{"formula": "L12 TiNi3", "sg": "Pm-3m", "xc": "PBEsol", "mean density of states in a window of roughly ±0.2 eV centred on E_F [states/eV per atom]": 0.494, "mean magnitude of the group velocity on the Fermi surface [10⁵ m/s]": 1.902}
{"formula": "Au1 Nb1 Ti1", "sg": "P4/nmm", "xc": "rev-vdW-DF2", "mean density of states in a window of roughly ±0.2 eV centred on E_F [states/eV per atom]": 0.935}
{"formula": "Cu1 La1 O2", "sg": "P6_3/mmc", "xc": "PET-MAD-S 1.6 (machine-learned potential)", "elastic stiffness coefficient c44 [GPa]": 12.14, "ν (Hill average)": 0.381}
{"formula": "K1 La1 O6 Ti2", "sg": "C2/m", "xc": "r2SCAN", "frequency of the lowest Γ-point optical mode (negative values denote imaginary frequencies) [cm⁻¹]": 36.44, "orientationally averaged electronic relative permittivity ε_r,∞": 3.490, "n_avg (long-wavelength limit, mean over directions)": 1.868}